O6Sc2VZn (P1, #1), neutral point defect Va(Sc) (site 2 of 2), 30-atom supercell, referenced to the pure elements
functional: PBEsol
ΔEf: 6.07 eV

GeScZn2 (P4/mmm, #123), neutral point defect v(Ge), 32-atom supercell, referenced to the pure elements
functional: HSE06
remark: doubtful: it includes the strain energy of another functional's geometry
ΔEf: 2.01 eV

Sr2Pt6BP (R-3m), neutral P interstitial, 30-atom cell, from the pure elements
functional: PBEsol
ΔEf: 0.68 eV

C2N3Ta5 (Cm, #8), neutral point defect v(Ta) (site 1 of 5), 30-atom supercell, referenced to the pure elements
functional: rev-vdW-DF2
remark: doubtful: it includes the strain energy of another functional's geometry
ΔEf: 4.16 eV

In2Mg6N (Fm-3m, #225), neutral point defect v(In), 72-atom supercell, referenced to the pure elements
functional: TM
remark: doubtful: it includes the strain energy of another functional's geometry
ΔEf: 1.00 eV

MnO2 (Pnnm, #58), neutral point defect F(i), 24-atom supercell, referenced to the pure elements
functional: TM
remark: doubtful: it includes the strain energy of another functional's geometry
ΔEf: 2.91 eV

D019 Ir3W, neutral point defect v(W), 24-atom host supercell, Ir-rich regime
functional: PBEsol
ΔEf: 1.60 eV

BGaP2 (Pm, #6), neutral point defect Ga(B) (site 1 of 3), 24-atom supercell, referenced to the pure elements
functional: PET-OMat-S (machine-learned potential)
ΔEf: -0.58 eV

InGaN2 (Amm2), neutral Ga vacancy (site 1 of 2), 32-atom cell, from the pure elements
functional: r2SCAN
ΔEf: 7.03 eV

SrY3Zn4 (P4/mmm, #123), neutral point defect v(Y) (site 3 of 3), 32-atom supercell, referenced to the pure elements
functional: PET-OMAD-S (machine-learned potential)
ΔEf: 2.32 eV

In4Sn5 (I4/mmm, #139), neutral point defect v(In), 27-atom host supercell, In-rich regime
functional: HSE06
remark: doubtful: it includes the strain energy of another functional's geometry
ΔEf: 0.36 eV

Al4Ga3P3Sb4 (Cm, #8), neutral point defect v(Ga) (next to 2 P and 2 Sb), 42-atom supercell, referenced to the pure elements
functional: PBEsol
remark: doubtful
ΔEf: 2.39 eV

ordered Hf3In0.5Al0.5 (P4/mmm, #123), neutral point defect v(Hf) (next to 8 Hf and 4 In), 32-atom supercell, referenced to the pure elements
functional: PBEsol
ΔEf: 2.15 eV

GeKLaSe4 (P21, #4), neutral point defect v(Se) (site 2 of 4), 28-atom supercell, referenced to the pure elements
functional: r²SCAN+SOC
remark: doubtful: it includes the strain energy of another functional's geometry
ΔEf: 1.55 eV

NNb (P-62m, #189), neutral point defect N(i), 36-atom host supercell, N-rich regime
functional: LDA
remark: doubtful: it includes the strain energy of another functional's geometry
ΔEf: 0.10 eV

Hf3SiC (Cmcm), neutral Si vacancy, 30-atom cell, from the pure elements
functional: HSE06
remark: doubtful: it includes the strain energy of another functional's geometry
ΔEf: 3.34 eV

Cu2YZn (Pnma, #62), neutral point defect Y(Cu) (9-fold site), 32-atom supercell, referenced to the pure elements
functional: LDA
remark: doubtful: it includes the strain energy of another functional's geometry
ΔEf: 1.04 eV

Cd2Li2PSb (R3m, #160), neutral point defect v(Li) (4-fold site), 24-atom supercell, referenced to the pure elements
functional: r2SCAN
ΔEf: 1.52 eV

Y2Pt3CuGa4 (P-4m2), neutral Y interstitial, 30-atom cell, from the pure elements
functional: MACE-MPA-0 (machine-learned potential)
ΔEf: 1.35 eV

hcp Rb (P63/mmc, #194), neutral point defect v(Rb), 36-atom supercell, referenced to the pure elements
functional: MACE-MPA-0 (machine-learned potential)
ΔEf: 0.18 eV
lab value: Rb (Im-3m): vacancy formation energy 0.27 eV

Fe2CoAl4 (I4/mmm), neutral Co vacancy, 28-atom cell, from the pure elements
functional: PBEsol
ΔEf: 1.19 eV

CuGaSe4Zn2 (R3m, #160), neutral point defect v(Zn) (site 2 of 2), 32-atom supercell, referenced to the pure elements
functional: r2SCAN
ΔEf: 0.20 eV

As2BiS3Y6 (P-1, #2), neutral point defect v(S) (site 2 of 2), 36-atom supercell, referenced to the pure elements
functional: HSE06
remark: doubtful: it includes the strain energy of another functional's geometry
ΔEf: 4.52 eV

GaIn5P4Sb2 (C222, #21), neutral point defect Sb(In) (site 1 of 3), 24-atom supercell, referenced to the pure elements
functional: r2SCAN
ΔEf: 2.04 eV

Cs2HfF4Cl2 (C2/m), neutral Cl vacancy, 36-atom cell, from the pure elements
functional: r²SCAN+D3(BJ)-ATM
ΔEf: 4.70 eV

Co4InSe8 (F-43m, #216), neutral point defect v(Co), 26-atom supercell, referenced to the pure elements
functional: r2SCAN
ΔEf: 2.48 eV

BeLa3CrS7 (P63), neutral S vacancy (site 1 of 3), 24-atom cell, from the pure elements
functional: MACE-MPA-0 (machine-learned potential)
remark: not the ground state
ΔEf: 3.08 eV

LaSeSn (I4/mmm, #139), neutral point defect Sn(Se), 30-atom supercell, referenced to the pure elements
functional: PBEsol
remark: doubtful
ΔEf: 1.65 eV

CsH2KPd (I4mm, #107), neutral point defect K(Cs), 25-atom supercell, referenced to the pure elements
functional: LDA
remark: doubtful: it includes the strain energy of another functional's geometry
ΔEf: 0.18 eV

ZrIr2Cu (P4/mmm), neutral C interstitial, 32-atom cell, from the pure elements
functional: r²SCAN+SOC
remark: doubtful
ΔEf: 0.14 eV

CGe4Si11 (Cm, #8), neutral point defect H(i), 32-atom supercell, referenced to the pure elements
functional: r²SCAN+SOC
remark: doubtful: it includes the strain energy of another functional's geometry
ΔEf: -0.36 eV

W3MoGe4Si4 (P4mm), neutral Mo vacancy, 48-atom cell, from the pure elements
functional: r2SCAN
ΔEf: 3.69 eV